## HfNb₂B₄ (010) (Immm, orthorhombic), 8.3 Å thick film
DFT (PBEsol) results
electron work function: 4.42 eV